1. unsupported (010) nanosheet comprising 6 cationic layers of orthorhombic Pca21-HfO2, polar axis c, with 2 × (O added as a peroxide) on each face per 26 Å² cell: r2SCAN+rVV10 (remark: not checked against measurements) surface stress along the cell's 5.04 Å edge (positive if tensile) 2.98 N/m, surface stress perpendicular to the cell's 5.04 Å edge (positive if tensile) 4.30 N/m, magnitude of the shear surface stress along the cell's 5.04 Å edge 0.76 N/m